crystal & space group & system & theory & remark & result \\
\hline
MnCo₃PbGa₃ & R3 & +1% (0001) biaxial strain & PET-OMat-S (machine-learned potential) & doubtful: it relaxed to a cell whose proportions differ from the given one's by over 8% & total energy per atom referenced to zero strain 1.158 meV/atom; average in-plane normal stress (+ tensile, − compressive) 1.225 GPa \\
BaZrNi8Sn2 & Cmmm & -2.25% uniaxial strain along [100] & MACE-MPA-0 (machine-learned potential) & - & total energy per atom referenced to zero strain 3.030 meV/atom; uniaxial tensile stress (negative in compression) -2.764 GPa \\
MgI2 & R-3m & -2.4% biaxial strain in the (0001) plane, other dimensions held & PBE+D4 & - & total energy per atom referenced to zero strain 8.255 meV/atom; average in-plane normal stress (+ tensile, − compressive) -1.718 GPa \\
In7P4As3 & Cm & +1.2% biaxial strain in the (001) plane & PET-MAD-S 1.6 (machine-learned potential) & - & total energy per atom referenced to zero strain 2.671 meV/atom; average in-plane normal stress (+ tensile, − compressive) 1.342 GPa \\
cubic perovskite barium titanate & - & +0.8% (001) biaxial strain & PBE & - & total energy per atom referenced to zero strain 1.297 meV/atom; average in-plane normal stress (+ tensile, − compressive) 2.397 GPa \\
IrCoSi₂ & P2₁ & -2% uniaxial deformation along [100] & PET-OMat-S (machine-learned potential) & - & total energy per atom referenced to zero strain 2.904 meV/atom; uniaxial tensile stress (negative in compression) -3.910 GPa \\
Cu₆SbAsS₈ & Pm & +2.4% biaxial strain parallel to (100), zero out-of-plane strain & PBE & doubtful & total energy per atom referenced to zero strain 10.23 meV/atom \\
cotunnite HfO2 & Pnma & -1.5% biaxial strain in the (100) plane & r2SCAN & - & total energy per atom referenced to zero strain 6.642 meV/atom; average in-plane normal stress (+ tensile, − compressive) -7.327 GPa \\
ordered In₀.₅Ga₀.₅As₀.₅Sb₀.₅ & Pmm2 & -0.75% (010) biaxial strain & PBEsol & - & total energy per atom referenced to zero strain 1.116 meV/atom; average in-plane normal stress (+ tensile, − compressive) -0.798 GPa \\
Cd₇Si & P4/mmm & +1% uniaxial deformation along [001], cell otherwise fixed & PBEsol & doubtful: the k-mesh, or the interpolation on it, may be too coarse & total energy per atom referenced to zero strain 0.283 meV/atom \\
LiSbTe₂ & P-3m1 & -3% uniaxial deformation along [0001] & vdW-DF-cx & - & total energy per atom referenced to zero strain 3.534 meV/atom; uniaxial tensile stress (negative in compression) -1.261 GPa \\
hawleyite (cadmium sulfide) & - & sheared by +4.5% between the [001] and [110] axes & PW91 & - & total energy per atom referenced to zero strain 4.266 meV/atom; shearing stress (τ) 1.171 GPa \\
BiSbSe₂Te & R3m & -0.75% (0001) biaxial strain & r²SCAN+D3(BJ) & - & total energy per atom referenced to zero strain 0.922 meV/atom; average in-plane normal stress (+ tensile, − compressive) -0.645 GPa \\
CaCl2-type platinum dioxide & - & -1.2% (001) biaxial strain & PET-OMat-S (machine-learned potential) & - & total energy per atom referenced to zero strain 3.448 meV/atom; average in-plane normal stress (+ tensile, − compressive) -4.254 GPa \\
LiScS₂ & P3m1 & +1% (0001) biaxial strain & PBE+D3(BJ) & - & total energy per atom referenced to zero strain 0.884 meV/atom; average in-plane normal stress (+ tensile, − compressive) 0.773 GPa \\
Li₈HfO₆ & R-3 & +3% biaxial strain parallel to (0001), zero out-of-plane strain & PBEsol & - & total energy per atom referenced to zero strain 11.17 meV/atom; average in-plane normal stress (+ tensile, − compressive) 6.411 GPa \\
Zr2HfSnTe8 & - & sheet, +1.6% biaxial strain in its plane & MACE-MPA-0 (machine-learned potential) & - & total energy per atom referenced to zero strain 3.297 meV/atom; mean normal membrane stress (tension positive) 0.652 N/m \\
Mg₂Zn₅O₇ & R3m & +0.5% (10-10) biaxial strain & PBEsol & - & total energy per atom referenced to zero strain 0.296 meV/atom; average in-plane normal stress (+ tensile, − compressive) 0.933 GPa \\
monoclinic gallium oxide & - & sheared by +3.38% between the [001] and [010] axes & PET-OMat-S (machine-learned potential) & - & total energy per atom referenced to zero strain 1.617 meV/atom; shearing stress (τ) 1.343 GPa \\
ordered In₀.₅Ga₀.₅S₀.₂₅Se₀.₇₅ & P3m1 & -1% (0001) biaxial strain & r²SCAN+D3(BJ) & - & total energy per atom referenced to zero strain 1.782 meV/atom; average in-plane normal stress (+ tensile, − compressive) -1.067 GPa \\
CoPt₂PdSi₄ & Pm & -1% (100) biaxial strain & PET-OMat-S (machine-learned potential) & - & total energy per atom referenced to zero strain 2.250 meV/atom; average in-plane normal stress (+ tensile, − compressive) -2.515 GPa \\
MgScS₂I & I-4m2 & +0.75% (001) biaxial strain & r2SCAN & - & total energy per atom referenced to zero strain 0.461 meV/atom; average in-plane normal stress (+ tensile, − compressive) 0.399 GPa \\
α-titanium & - & -1% (0001) biaxial strain & MACE-MPA-0 (machine-learned potential) & - & total energy per atom referenced to zero strain 2.817 meV/atom; average in-plane normal stress (+ tensile, − compressive) -2.627 GPa \\
AlB₃As₄ & P-43m & -4.5% biaxial strain parallel to (001), zero out-of-plane strain & rSCAN & doubtful: it includes the strain energy of another functional's geometry & total energy per atom referenced to zero strain 69.81 meV/atom \\